Simulation summary

ωB97M-V/SMD//B3LYP-D4 gives the 1st TS of In-P scission in InP wet etching (etchant HF, water solvent, cluster model In(OH)2(H2O)-PH2) (1 further explicit water, etchant at 1 mol/L, a path on which the metal first binds the new group; at this point: H transfer) a WBI(In–P_leaving) of 0.68, a partial charge on the central In from IAO population analysis of 1.45 e and an intrinsic atomic orbital (IAO) charge of the departing phosphorus of 0.00 e.